Simulation summary

1. amorphous Si<sub>0.11</sub>C<sub>0.89</sub> (3.146 g/cc): r²SCAN+rVV10 (remark: a learned potential made the glass; this method failed its lab check; its conductivities tend to be low) thermal conductivity (Allen-Feldman, 100 K) 0.403 W m-1 K-1, thermal conductivity (Allen-Feldman, 150 K) 0.747 W m-1 K-1, thermal conductivity (Allen-Feldman, 200 K) 1.09 W m-1 K-1, thermal conductivity (Allen-Feldman, 250 K) 1.40 W m-1 K-1, thermal conductivity (Allen-Feldman, 400 K) 2.04 W m-1 K-1, thermal conductivity (Allen-Feldman, 500 K) 2.30 W m-1 K-1
2. amorphous Si<sub>0.5</sub>N<sub>0.35</sub>H<sub>0.15</sub> (2.273 g/cc): r²SCAN+rVV10 (remark: a learned potential made the glass; this method failed its lab check; its conductivities tend to be low) thermal conductivity (Allen-Feldman, 600 K) 0.904 W m-1 K-1
3. amorphous As<sub>31</sub>Ge<sub>12</sub>Sb<sub>9</sub>Se<sub>48</sub>: r²SCAN+rVV10 (remark: a learned potential made the glass; this method failed its lab check; its conductivities tend to be low) thermal conductivity (Allen-Feldman, 600 K) 0.146 W m-1 K-1
4. amorphous Ge<sub>0.4</sub>S<sub>0.6</sub>: r²SCAN+rVV10 (remark: a learned potential made the glass; this method failed its lab check; its conductivities tend to be low) thermal conductivity (Allen-Feldman, 600 K) 0.251 W m-1 K-1
5. amorphous Si58Zn27La15 oxide: r²SCAN+rVV10 (remark: a learned potential made the glass; this method failed its lab check; its conductivities tend to be low) thermal conductivity (Allen-Feldman, 600 K) 0.753 W m-1 K-1
6. amorphous Si<sub>0.62</sub>C<sub>0.38</sub> (2.280 g/cc): r²SCAN+rVV10 (remark: a learned potential made the glass; this method failed its lab check; its conductivities tend to be low) thermal conductivity (Allen-Feldman, 600 K) 0.891 W m-1 K-1
7. amorphous SiO<sub>2</sub>-Al<sub>2</sub>O<sub>3</sub>-P<sub>2</sub>O<sub>5</sub> (18.4 mol% Al<sub>2</sub>O<sub>3</sub> and 13.2 mol% P<sub>2</sub>O<sub>5</sub>, balance SiO<sub>2</sub>): r²SCAN+rVV10 (remark: a learned potential made the glass; this method failed its lab check; its conductivities tend to be low) thermal conductivity (Allen-Feldman, 600 K) 1.03 W m-1 K-1
8. amorphous Al<sub>2</sub>O<sub>3</sub>-MgO-SiO<sub>2</sub> (43.9 mol% Al<sub>2</sub>O<sub>3</sub> and 11.5 mol% SiO<sub>2</sub>, balance MgO): r²SCAN+rVV10 (remark: a learned potential made the glass; this method failed its lab check; its conductivities tend to be low) thermal conductivity (Allen-Feldman, 600 K) 1.73 W m-1 K-1
9. amorphous ZrO<sub>2</sub>-Nb<sub>2</sub>O<sub>5</sub>-TiO<sub>2</sub> (21.2 mol% Nb<sub>2</sub>O<sub>5</sub> and 18.2 mol% TiO<sub>2</sub>, balance ZrO<sub>2</sub>): r²SCAN+rVV10 (remark: a learned potential made the glass; this method failed its lab check; its conductivities tend to be low) thermal conductivity (Allen-Feldman, 600 K) 1.16 W m-1 K-1
10. amorphous HfO<sub>2</sub>-Y<sub>2</sub>O<sub>3</sub>-Nb<sub>2</sub>O<sub>5</sub> (21.2 mol% Y<sub>2</sub>O<sub>3</sub> and 3.8 mol% Nb<sub>2</sub>O<sub>5</sub>, balance HfO<sub>2</sub>): r²SCAN+rVV10 (remark: a learned potential made the glass; this method failed its lab check; its conductivities tend to be low) thermal conductivity (Allen-Feldman, 100 K) 0.428 W m-1 K-1, thermal conductivity (Allen-Feldman, 150 K) 0.589 W m-1 K-1, thermal conductivity (Allen-Feldman, 200 K) 0.708 W m-1 K-1, thermal conductivity (Allen-Feldman, 250 K) 0.793 W m-1 K-1, thermal conductivity (Allen-Feldman, 400 K) 0.925 W m-1 K-1, thermal conductivity (Allen-Feldman, 500 K) 0.966 W m-1 K-1
11. amorphous Zr85Ba15 oxynitride with 20% N: r²SCAN+rVV10 (remark: a learned potential made the glass; this method failed its lab check; its conductivities tend to be low) thermal conductivity (Allen-Feldman, 100 K) 0.427 W m-1 K-1, thermal conductivity (Allen-Feldman, 150 K) 0.597 W m-1 K-1, thermal conductivity (Allen-Feldman, 200 K) 0.716 W m-1 K-1, thermal conductivity (Allen-Feldman, 250 K) 0.799 W m-1 K-1, thermal conductivity (Allen-Feldman, 400 K) 0.924 W m-1 K-1, thermal conductivity (Allen-Feldman, 500 K) 0.962 W m-1 K-1
12. amorphous Ga<sub>2</sub>O<sub>3</sub>-SnO<sub>2</sub>-In<sub>2</sub>O<sub>3</sub>-ZnO (28.2 mol% ZnO, 19.5 mol% Ga<sub>2</sub>O<sub>3</sub> and 14.8 mol% In<sub>2</sub>O<sub>3</sub>, balance SnO<sub>2</sub>): r²SCAN+rVV10 (remark: a learned potential made the glass; this method failed its lab check; its conductivities tend to be low) thermal conductivity (Allen-Feldman, 600 K) 0.900 W m-1 K-1
13. amorphous Ge<sub>0.3</sub>Te<sub>0.2</sub>Se<sub>0.5</sub>: r²SCAN+rVV10 (remark: a learned potential made the glass; this method failed its lab check; its conductivities tend to be low) thermal conductivity (Allen-Feldman, 100 K) 0.126 W m-1 K-1, thermal conductivity (Allen-Feldman, 150 K) 0.134 W m-1 K-1, thermal conductivity (Allen-Feldman, 200 K) 0.137 W m-1 K-1, thermal conductivity (Allen-Feldman, 250 K) 0.139 W m-1 K-1, thermal conductivity (Allen-Feldman, 400 K) 0.141 W m-1 K-1, thermal conductivity (Allen-Feldman, 500 K) 0.142 W m-1 K-1
14. amorphous Hf<sub>0.7</sub>Y<sub>0.3</sub>O<sub>x</sub>N<sub>y</sub> (N/(N+O) = 0.4): r²SCAN+rVV10 (remark: a learned potential made the glass; this method failed its lab check; its conductivities tend to be low) thermal conductivity (Allen-Feldman, 600 K) 0.905 W m-1 K-1
15. amorphous Si<sub>0.4</sub>Y<sub>0.32</sub>Al<sub>0.28</sub>O<sub>x</sub>N<sub>y</sub> (N/(N+O) = 0.13): r²SCAN+rVV10 (remark: a learned potential made the glass; this method failed its lab check; its conductivities tend to be low) thermal conductivity (Allen-Feldman, 600 K) 1.04 W m-1 K-1
16. amorphous Zn40In28Sn25Ga7 oxide: r²SCAN+rVV10 (remark: a learned potential made the glass; this method failed its lab check; its conductivities tend to be low) thermal conductivity (Allen-Feldman, 600 K) 0.857 W m-1 K-1
17. amorphous In<sub>2</sub>O<sub>3</sub>-ZnO-SnO<sub>2</sub>-GeO<sub>2</sub> (31.8 mol% SnO<sub>2</sub>, 17.6 mol% In<sub>2</sub>O<sub>3</sub> and 16.5 mol% GeO<sub>2</sub>, balance ZnO): r²SCAN+rVV10 (remark: a learned potential made the glass; this method failed its lab check; its conductivities tend to be low) thermal conductivity (Allen-Feldman, 100 K) 0.432 W m-1 K-1, thermal conductivity (Allen-Feldman, 150 K) 0.561 W m-1 K-1, thermal conductivity (Allen-Feldman, 200 K) 0.648 W m-1 K-1, thermal conductivity (Allen-Feldman, 250 K) 0.706 W m-1 K-1, thermal conductivity (Allen-Feldman, 400 K) 0.796 W m-1 K-1, thermal conductivity (Allen-Feldman, 500 K) 0.823 W m-1 K-1
18. amorphous GeO<sub>2</sub>-In<sub>2</sub>O<sub>3</sub>-SnO<sub>2</sub>-ZnO (33.9 mol% SnO<sub>2</sub>, 17 mol% In<sub>2</sub>O<sub>3</sub> and 14 mol% ZnO, balance GeO<sub>2</sub>): r²SCAN+rVV10 (remark: a learned potential made the glass; this method failed its lab check; its conductivities tend to be low) thermal conductivity (Allen-Feldman, 600 K) 0.800 W m-1 K-1
19. amorphous Ge59Ta31Zr5Te5 oxide: r²SCAN+rVV10 (remark: a learned potential made the glass; this method failed its lab check; its conductivities tend to be low) thermal conductivity (Allen-Feldman, 600 K) 0.702 W m-1 K-1
20. amorphous La<sub>2</sub>O<sub>3</sub>-Ta<sub>2</sub>O<sub>5</sub>-Al<sub>2</sub>O<sub>3</sub> (35 mol% Ta<sub>2</sub>O<sub>5</sub> and 25 mol% Al<sub>2</sub>O<sub>3</sub>, balance La<sub>2</sub>O<sub>3</sub>): r²SCAN+rVV10 (remark: a learned potential made the glass; this method failed its lab check; its conductivities tend to be low) thermal conductivity (Allen-Feldman, 100 K) 0.369 W m-1 K-1, thermal conductivity (Allen-Feldman, 150 K) 0.501 W m-1 K-1, thermal conductivity (Allen-Feldman, 200 K) 0.599 W m-1 K-1, thermal conductivity (Allen-Feldman, 250 K) 0.669 W m-1 K-1, thermal conductivity (Allen-Feldman, 400 K) 0.786 W m-1 K-1, thermal conductivity (Allen-Feldman, 500 K) 0.822 W m-1 K-1
21. amorphous HfO<sub>2</sub>-Ta<sub>2</sub>O<sub>5</sub>-Al<sub>2</sub>O<sub>3</sub> (13.8 mol% Ta<sub>2</sub>O<sub>5</sub> and 11.9 mol% Al<sub>2</sub>O<sub>3</sub>, balance HfO<sub>2</sub>): r²SCAN+rVV10 (remark: a learned potential made the glass; this method failed its lab check; its conductivities tend to be low) thermal conductivity (Allen-Feldman, 600 K) 0.981 W m-1 K-1
22. amorphous Al<sub>2</sub>O<sub>3</sub>-ZrO<sub>2</sub> (36.1 mol% Al<sub>2</sub>O<sub>3</sub>, balance ZrO<sub>2</sub>): r²SCAN+rVV10 (remark: a learned potential made the glass; this method failed its lab check; its conductivities tend to be low) thermal conductivity (Allen-Feldman, 100 K) 0.488 W m-1 K-1, thermal conductivity (Allen-Feldman, 150 K) 0.738 W m-1 K-1, thermal conductivity (Allen-Feldman, 200 K) 0.929 W m-1 K-1, thermal conductivity (Allen-Feldman, 250 K) 1.07 W m-1 K-1, thermal conductivity (Allen-Feldman, 400 K) 1.30 W m-1 K-1, thermal conductivity (Allen-Feldman, 500 K) 1.37 W m-1 K-1
23. amorphous Ge35As15Sn15Te35: r²SCAN+rVV10 (remark: a learned potential made the glass; this method failed its lab check; its conductivities tend to be low) thermal conductivity (Allen-Feldman, 600 K) 0.181 W m-1 K-1
24. amorphous Si<sub>0.62</sub>Al<sub>0.38</sub>O<sub>x</sub>N<sub>y</sub> (N/(N+O) = 0.5): r²SCAN+rVV10 (remark: a learned potential made the glass; this method failed its lab check; its conductivities tend to be low) thermal conductivity (Allen-Feldman, 600 K) 1.61 W m-1 K-1